Computed values

DFT-PBEsol run on HfZrC2 (space group R-3m), (10-10) surface, 4.7 Å film finished: avg. NN distance rNN = 2.149 Å, film thickness (nucleus to nucleus) = 3.491 Å, shortest nearest-neighbor distance = 2.127 Å
DFT-r2SCAN run on alpha-quartz BeF2 (space group P3121), (0001) surface, 8.7 Å film finished: avg. NN distance rNN = 1.499 Å, film thickness (nucleus to nucleus) = 7.780 Å, shortest nearest-neighbor distance = 1.401 Å
DFT-PBEsol run on Hf2CO(10-10) surface (space group R-3m, No. 166), 3.7 Å film finished: avg. NN distance rNN = 2.092 Å, film thickness (nucleus to nucleus) = 3.845 Å, shortest nearest-neighbor distance = 1.988 Å
DFT-PBEsol run on Sc3Ga2N5 (space group I4/mmm), (110) surface, 6.6 Å film finished: avg. NN distance rNN = 2.120 Å, film thickness (nucleus to nucleus) = 4.410 Å, shortest nearest-neighbor distance = 2.035 Å
DFT-PBE run on LaNiSi(100) surface (space group I4_1md, No. 109), 10.5 Å film finished: avg. NN distance rNN = 2.560 Å, film thickness (nucleus to nucleus) = 8.504 Å, shortest nearest-neighbor distance = 2.252 Å
DFT-PBEsol run on In3NPSb (space group P3m1), (11-20) surface, 4.0 Å film finished: avg. NN distance rNN = 2.330 Å, film thickness (nucleus to nucleus) = 3.447 Å, shortest nearest-neighbor distance = 2.072 Å
DFT-PBEsol run on TaMo(100) surface (space group Cmmm, No. 65), 9.6 Å film finished: avg. NN distance rNN = 2.668 Å, film thickness (nucleus to nucleus) = 7.864 Å, shortest nearest-neighbor distance = 2.612 Å
DFT-PBEsol run on InGaAsSb(11-20) surface (space group R3m, No. 160), 4.3 Å film finished: avg. NN distance rNN = 2.525 Å, film thickness (nucleus to nucleus) = 3.154 Å, shortest nearest-neighbor distance = 2.406 Å
DFT-PBEsol run on PtGa4(110) surface (space group Ccce, No. 68), 5.0 Å film finished: avg. NN distance rNN = 2.565 Å, film thickness (nucleus to nucleus) = 3.777 Å, shortest nearest-neighbor distance = 2.526 Å
DFT-r2SCAN run on SrPd2Ge2 (space group I4/mmm), (100) surface, 6.6 Å film finished: avg. NN distance rNN = 2.624 Å, film thickness (nucleus to nucleus) = 4.512 Å, shortest nearest-neighbor distance = 2.422 Å
DFT-PBEsol run on GaAlN2, (11-20) slab, about 8 Å thick, with Y for the outermost Al finished: avg. NN distance rNN = 1.919 Å, thickness between the outermost atoms = 7.038 Å, nearest-neighbor distance between a substituted site and the rest of the film = 2.189 Å
DFT-PBEsol run on ZrSiC2 (space group P63mc), (11-20) surface, 8.2 Å film finished: avg. NN distance rNN = 1.925 Å, film thickness (nucleus to nucleus) = 6.900 Å, shortest nearest-neighbor distance = 1.781 Å
DFT-r2SCAN run on In3PAsSb (space group Imm2), (010) surface, 8.9 Å film finished: avg. NN distance rNN = 2.621 Å, film thickness (nucleus to nucleus) = 7.231 Å, shortest nearest-neighbor distance = 2.530 Å
DFT (LDA) run on CsSc3Au2Te6(110) surface (space group C2/m, No. 12), 4.0 Å film finished: avg. NN distance rNN = 2.783 Å, film thickness (nucleus to nucleus) = 3.732 Å, shortest nearest-neighbor distance = 2.614 Å
DFT-PBE run on BaNi2P2(101) surface (space group I4/mmm, No. 139), 11.3 Å film finished: avg. NN distance rNN = 2.422 Å, film thickness (nucleus to nucleus) = 10.11 Å, shortest nearest-neighbor distance = 2.170 Å
DFT-PBEsol run on Ta2Co(101) surface (space group I4/mcm, No. 140), 3.8 Å film finished: avg. NN distance rNN = 2.357 Å, film thickness (nucleus to nucleus) = 2.055 Å, shortest nearest-neighbor distance = 2.316 Å